Rh (Fm3̄m, #225), freestanding 0.67-nm-thick (110)-oriented thin film, 5 atomic layers, with 9.8 Cl atoms/nm² adsorbed in an ordered layer on the top face / DFT (r2SCAN) (remark: magnetic here, unlike the bulk, perhaps spuriously; functionals differ widely on its moments) / maximum atomic magnetic moment: 0.98 μ_B / lowest signed atom-resolved magnetic moment (positive along the largest moment): 0.00 μ_B / net total of the atom-resolved magnetic moments (6-atom cell): 2.24 μ_B
NbP (I41md), free-standing 0.99 nm diameter [100] nanowire, 16 atoms per repeat, as Nb8P8 / RPBE on rescaled r2SCAN geometries (remark: another spin state competes) / maximum atomic magnetic moment: 0.50 μ_B / lowest signed atom-resolved magnetic moment (positive along the largest moment): -0.11 μ_B / net total of the atom-resolved magnetic moments (16-atom cell): 0.66 μ_B
Ru (P63/mmc), free-standing 3.05 nm thick (10-10) film, 26 atomic layers, both faces Ru-terminated and cut 0.78 Å above the next layer / DFT (r2SCAN) (remark: magnetic here, unlike the bulk, perhaps spuriously; functionals differ widely on its moments) / maximum atomic magnetic moment: 0.44 μ_B / lowest signed atom-resolved magnetic moment (positive along the largest moment): -0.02 μ_B / net total of the atom-resolved magnetic moments (26-atom cell): 0.96 μ_B
IrAl (Pm-3m), free-standing 0.44 nm diameter [111] nanowire, 6 atoms per repeat, as Al3Ir3 / PBEsol on rescaled r2SCAN geometries / maximum atomic magnetic moment: 0.32 μ_B / lowest signed atom-resolved magnetic moment (positive along the largest moment): 0.00 μ_B / net total of the atom-resolved magnetic moments (6-atom cell): 0.96 μ_B
Co (P6₃/mmc, #194), free-standing [21̄1̄0] nanowire (d = 0.46 nm), 4 atoms per repeat / r2SCAN on rescaled PBEsol geometries / maximum atomic magnetic moment: 1.99 μ_B / lowest signed atom-resolved magnetic moment (positive along the largest moment): 1.98 μ_B / net total of the atom-resolved magnetic moments (4-atom cell): 7.94 μ_B
Ta (Im3̄m, #229), free-standing [100] nanowire (d = 0.79 nm), 9 atoms per repeat / RPBE on rescaled r2SCAN geometries (remark: functionals differ widely on its moments; its moments gain little, and may vanish with more k-points) / maximum atomic magnetic moment: 0.00 μ_B
Os (P6₃/mmc, #194), free-standing [21̄1̄0] nanowire (d = 0.63 nm), 6 atoms per repeat / PBEsol on rescaled r2SCAN geometries / maximum atomic magnetic moment: 0.00 μ_B
CoSi (P213), free-standing 0.65 nm diameter [100] nanowire, 14 atoms per repeat, as Co7Si7 / PBEsol on rescaled r2SCAN geometries (remark: partly reconstructed from the ideal cut) / maximum atomic magnetic moment: 1.17 μ_B / lowest signed atom-resolved magnetic moment (positive along the largest moment): -0.02 μ_B / net total of the atom-resolved magnetic moments (14-atom cell): 3.31 μ_B
Al₃Ti (I4/mmm, #139), freestanding 0.46-nm-thick (112)-oriented thin film, D022 structure, 2 atomic layers / PBEsol on rescaled r2SCAN geometries (remark: functionals differ widely on its moments) / maximum atomic magnetic moment: 0.00 μ_B
NTa (P6̄m2, #187), freestanding 1.17-nm-thick (112̄0)-oriented thin film, 8 atomic layers / PBEsol on rescaled r2SCAN geometries (remark: functionals differ widely on its moments) / maximum atomic magnetic moment: 0.17 μ_B / lowest signed atom-resolved magnetic moment (positive along the largest moment): 0.00 μ_B / net total of the atom-resolved magnetic moments (16-atom cell): 0.38 μ_B
Mo (Im3̄m, #229), free-standing [100] nanowire (d = 0.44 nm), 3 atoms per repeat / RPBE on rescaled r2SCAN geometries (remark: partly reconstructed from the ideal cut) / maximum atomic magnetic moment: 0.09 μ_B / lowest signed atom-resolved magnetic moment (positive along the largest moment): -0.04 μ_B / net total of the atom-resolved magnetic moments (3-atom cell): 0.14 μ_B